We ran rev-vdW-DF2 on MoCp(CO)(NO) adsorbed on Mo(110) and found that its minimum Mo-Mo bond length between adsorbate and surface is 2.60 angstrom, its shortest C-Mo distance (adsorbate C, surface Mo) is 2.16 angstrom, its shortest O-Mo distance (adsorbate O, surface Mo) is 2.08 angstrom, its shortest N-Mo distance (adsorbate N, surface Mo) is 2.00 angstrom, its longest Mo–C bond in the adsorbed species is 2.37 angstrom and its length of the longest C-C bond within the adsorbed species is 1.43 angstrom.